RbKS [Pnma] by evGW0@r²SCAN -> calculated widest gap near the Fermi level 4.127 eV, calculated gap between filled and empty levels 4.127 eV
ordered Mg0.25Cd0.75Te [Amm2], Bi atom occupying a Cd lattice site (site 1 of 2), 8.33% Bi by GW (G₀W₀@r²SCAN) -> calculated widest gap near the Fermi level 0.975 eV, calculated gap between filled and empty levels 0.598 eV